Formula, Space group, Functional, DOS at EF with SOC [per eV per atom]
K₂SrZnBi₂, Pmc2₁, r2SCAN+rVV10, 0.006
CuAlOTe, P4/nmm, r2SCAN, 0.24